compound  symmetry  case  theory  remark  result
amorphous InZnO_x (In/Zn = 1/5)  -  O atom (bonded to 1 In and 3 Zn; 2.98 Å from the defect) at an O vacancy (charge +2; the missing O was bonded to 4 Zn; nearest metals Zn at 1.9 Å, Zn at 2.0 Å, Zn at 2.1 Å, Zn at 2.5 Å and Zn at 2.9 Å)  HSE06 on r²SCAN geometries  such values missed their lab check; a learned potential made the glass  quadrupole coupling C_Q of ¹⁷O -2.07 MHz
Ir(111), with a quarter layer of O in fcc hollows (2×2)  -  Br atom (bonded to Ir of the surface; one of 2 alike) of reacted Br2 (split into 2 × Br (on Ir)), coverage 0.98 per nm²  PBEsol ΔSCF on r²SCAN+rVV10 geometries  not checked against measurements; other products may be lower  core-level Br 3d5/2 binding-energy shift (relative to Br bonded to Br in gaseous Br2, after adding the adsorbate-free surface's work function) -4.23 eV
Y-doped wurtzite AlN with Y on 8.33% of cation sites  -  (0001) film at +2% biaxial strain, one quasi-random Al44Y4N48 cell  PBEsol  not checked against measurements  longitudinal sound speed along c at open circuit 9.44 km/s
reaction Mo(CH3NCH2)(N(CH3)2)3* → Mo(N(CH3)2)3* + CH3NCH2* on Mo/N-terminated β-Mo2N(001)  -  -  optB88-vdW//rev-vdW-DF2  this method puts whole depositions too far uphill  reaction energy (each species adsorbed separately) -1.59 eV
a-SiOₓ (x = 1.5, Si44O66 model)  -  reaction Si-Si + NH3 → Si-NH2 + H-Si of one molecule with one Si-Si bond, lowest found in a search over such bonds  PBE0-D3(BJ) on r²SCAN+rVV10 geometries  the same calculation in r2SCAN+rVV10 missed its lab check on reaction energies; the glass is a bond-switching model  reaction energy (from the free gas and the empty glass, negative if favourable) -1.57 eV
amorphous InGaZnO_x (In/Ga/Zn molar ratio 3/1/1)  -  O atom (bonded to 3 In and 1 Zn; 2.69 Å from the defect) at an O vacancy (charge +2; the missing O was bonded to 3 In and 1 Ga; nearest metals Ga at 2.1 Å, In at 2.5 Å, In at 2.5 Å, In at 2.7 Å and In at 3.3 Å)  LAK on r²SCAN geometries  such values missed their lab check; a learned potential made the glass  quadrupole coupling C_Q of ¹⁷O -3.31 MHz
HfO2  Pca21  F on O's site, charge 0, spin 1/2, on the O site with 3 Hf at a mean 2.10 Å, about C1 symmetry, nucleus: O with 3 Hf at 2.03 to 2.17 Å, 2.17 Å from the atom with the most spin  DD-PBE0 on HSE06 geometries  this charge is never the stable one; the electron may be partly the host's own  isotropic ¹⁷O hyperfine coupling a -13.5 MHz; axial ¹⁷O hyperfine coupling b (A∥ = a + 2b) -5.41 MHz; quadrupole coupling eQVzz/h of ¹⁷O 1.95 MHz; net spin on the atom (in its Voronoi cell) 0.071 electrons
bare Cu(111)  -  bis(cyclopentadienyl)ruthenium adsorbed on a full inhibitor layer of acetic acid (bound by AcOH → C2H3O2* + ½ H2; 6.7 per nm²), less one molecule per cell,, 1.48 nm² cell, gas at 10 Pa  transition-state theory on optB88-vdW//r²SCAN+rVV10  not checked against measurements; with estimated vibrations  log10 of the equilibrium fractional coverage by the intact molecule, ignoring reactions (250 °C) -6.1
amorphous hydrogenated silicon carbide (a-SiC:H) containing 42 at.% hydrogen (Si40C44H60 model)  -  reaction Si-CH3 + HF → Si-F + CH4 of one molecule with one Si-CH3 bond, lowest found in a search over such bonds  r²SCAN on r²SCAN+rVV10 geometries  barely checked against measurements; the glass is a bond-switching model; probably about 0.2 eV too low, to judge by coupled cluster on molecules  transition-state energy (relative to the free gas and the empty glass) 1.26 eV
substitutional Ru at the Si site 1.4 Å below the Si-terminated (011) surface of MnP-type RhSi  -  axes b < a < c  r²SCAN+rVV10 on rescaled rev-vdW-DF2 geometries  the same calculation in rev-vdW-DF2 missed its lab check on pure metals  substitution energy (Ru taken from solid Ru, Si returned to solid Si) 3.65 eV; segregation energy (from the like site 4.2 Å deep, negative if this site is favored) -0.51 eV
hydroxylated m-ZrO2(-111) slab carrying 4.5 bridging OH per nm²  -  MoO2Cl2 adsorbed on a full inhibitor layer of (dimethylamino)trimethylsilane (bound by SiMe3(NMe2) + H* → SiC3H9* + C2H7N; 3.0 per nm²), 1.33 nm² cell  HSE06-D3(BJ)//r²SCAN+rVV10  not checked against measurements  molecular adsorption energy (negative if bound) -0.41 eV
Si(001)-(2×1):Cl with rebonded SB steps  -  reaction Si2H6(g) + Cl* → SiH3* + SiH3Cl(g) (exchange with a surface group; the two bonds swap partners) at a surface Si atom that is rebonded to a step, 4.73 nm² cell  HSE06-D3(BJ)//r²SCAN+rVV10 with a ωB97M-V cluster correction  not checked against measurements; other bonds change too; the product isn't quite the equation's  reverse barrier (from the adsorbed products) 0.69 eV
amorphous Al2O3 with 7.2 OH per nm²  -  reaction OH* + HCOOH → O2CH* + H2O, 1.11 nm² cell  HSE06-D3(BJ)//r²SCAN+rVV10  r2SCAN+rVV10 missed its lab check on barriers; one patch of a glass that a learned potential made; the slab has a lower form  transition-state energy (relative to the separated reactants) -1.07 eV; largest barrier from a minimum on the path itself 0.28 eV
the gas-phase reaction SnH3Cl → SnH3 + Cl  -  -  ωB97M(2)//PBE0-D3(BJ)  -  bond dissociation enthalpy at 298 K 388.0 kJ/mol
InGaZnO4 (R3m) with Al on 25% of the Ga sites (3.1×10²¹ cm⁻³)  -  crystal with Ga and Zn in separate layers, periodic array of neutral dopants, at the undoped r2SCAN lattice, no spin-orbit coupling  TASK on r²SCAN geometries  not checked against measurements  number of free carriers per dopant in the host's bands 0.00
reaction Cu(cyclo[CH2CH2CHCHCH2CHCHCH])* → Cu* + cyclo[CH2CH2CHCHCH2CHCHCH]* on Al-terminated θ-CuAl2(001)  -  -  rev-vdW-DF2  this method missed its lab check; the saddle has no imaginary mode on a rigid slab; the surface itself rearranges  activation barrier from the adsorbed reactant 0.53 eV